In experiments on LiCl (Fm-3m), the density is 2065 kg/m³ and the cohesive energy is 3.4 eV per atom. Within DFT-r2SCAN, wurtzite lithium chloride is found to have a crystal density of 1.72 g/cm^3, an E_hull (compound itself excluded from the hull) of -2016 meV atom⁻¹ and a cohesive energy (E_coh) of 3.51 eV per atom.
Within r2SCAN+rVV10, Y₂Sc₃P₃ (C2/m, No. 12) is found to have a crystal density of 3.56 g/cm^3, a cohesive energy (E_coh) of 5.24 eV per atom and an electronic density of states at the Fermi level N(EF) of 0.561 per eV per atom.
Y4TiSb5 (Pmma) was studied in r2SCAN+rVV10, where its crystal density equals 5.62 g/cm^3, its E_hull (compound itself excluded from the hull) equals 142 meV atom⁻¹, its cohesive energy (E_coh) equals 4.72 eV per atom and its electronic density of states at the Fermi level N(EF) equals 0.12 per eV per atom.
AlCrO₄F (R3m, No. 160) was studied in r2SCAN+rVV10, where its crystal density equals 2.73 g/cm^3, its E_hull (compound itself excluded from the hull) equals 90 meV atom⁻¹ and its cohesive energy (E_coh) equals 5.25 eV per atom.
GaCrGeS₅ (Pnma, No. 62) was studied in r2SCAN+rVV10, where its crystal density equals 3.35 g/cm^3, its E_hull (compound itself excluded from the hull) equals 40 meV atom⁻¹ and its cohesive energy (E_coh) equals 3.98 eV per atom.
Fe₃Co₂ (R3̄m, No. 166) was studied in DFT-r2SCAN, where its crystal density equals 8.27 g/cm^3, its E_hull (compound itself excluded from the hull) equals 33 meV atom⁻¹, its cohesive energy (E_coh) equals 4.85 eV per atom and its electronic density of states at the Fermi level N(EF) equals 0.42 per eV per atom.
HfNiAs2 (P-6m2) was studied in r2SCAN+rVV10, where its crystal density equals 9.61 g/cm^3, its E_hull (compound itself excluded from the hull) equals 40 meV atom⁻¹, its cohesive energy (E_coh) equals 5.16 eV per atom and its electronic density of states at the Fermi level N(EF) equals 0.42 per eV per atom.
Within DFT-r2SCAN, MgGa2GeO6 (C2/c) is found to have a crystal density of 5.18 g/cm^3, an E_hull (compound itself excluded from the hull) of 6 meV atom⁻¹ and a cohesive energy (E_coh) of 5.05 eV per atom.
Within r2SCAN+rVV10, Bi₂ZnZrO₆ (P2₁/c, No. 14) is found to have a crystal density of 8.56 g/cm^3, an E_hull (compound itself excluded from the hull) of 46 meV atom⁻¹ and a cohesive energy (E_coh) of 5.09 eV per atom.
RuIrO₅ (P2₁/c, No. 14) was studied in r2SCAN+rVV10, where its crystal density equals 7.92 g/cm^3 and its cohesive energy (E_coh) equals 5.01 eV per atom.
Within DFT-r2SCAN, Mg₄HfN₄ (P1̄, No. 2) is found to have a crystal density of 4.97 g/cm^3, an E_hull (compound itself excluded from the hull) of 109 meV atom⁻¹ and a cohesive energy (E_coh) of 4.75 eV per atom.
Measurements on ThN (Fm-3m) find a density of 11.9 g/cm³ and a cohesive energy of 1426 kJ/mol (heats of formation). thorium mononitride (ThN) (P6̄m2, No. 187) was studied in DFT-r2SCAN, where its crystal density equals 11.77 g/cm^3, its E_hull (compound itself excluded from the hull) equals 426 meV atom⁻¹, its cohesive energy (E_coh) equals 6.67 eV per atom and its electronic density of states at the Fermi level N(EF) equals 0.38 per eV per atom.
IrZn₂Sb (P3̄m1, No. 164) was studied in r2SCAN+rVV10, where its crystal density equals 10.48 g/cm^3, its cohesive energy (E_coh) equals 3.54 eV per atom and its electronic density of states at the Fermi level N(EF) equals 0.257 per eV per atom.
HfTa₂Sn₃ (Fmmm, No. 69) was studied in DFT-r2SCAN, where its crystal density equals 11.81 g/cm^3, its E_hull (compound itself excluded from the hull) equals -16 meV atom⁻¹, its cohesive energy (E_coh) equals 5.53 eV per atom and its electronic density of states at the Fermi level N(EF) equals 0.18 per eV per atom.
Within r2SCAN+U+rVV10, TiVI6 (P42/m) is found to have a crystal density of 4.83 g/cm^3.
Within r2SCAN+rVV10, BiMg₂Se₃F (P2₁/c, No. 14) is found to have a crystal density of 5.52 g/cm^3, an E_hull (compound itself excluded from the hull) of 60 meV atom⁻¹ and a cohesive energy (E_coh) of 3.73 eV per atom.